Ba₃Ag₂Sn₂(0 1 0) surface (C2/m), 7.4 Å film by DFT-PBEsol => surface formation energy 0.66 J/m^2
Pd₃Ag₂Sn(0 1 0) surface (Cmmm), 6.1 Å film by DFT-r2SCAN => surface formation energy 1.25 J/m^2
Zr₃Ga₃Al(0 0 1) surface (C2/m), 12.6 Å film by DFT (LDA) (remark: doubtful: it includes the strain energy of another functional's geometry) => surface formation energy 2.18 J/m^2
RhPdBi₄(1 0 1) surface (P4/mmm), 15.4 Å film by DFT-PBEsol => surface formation energy 0.69 J/m^2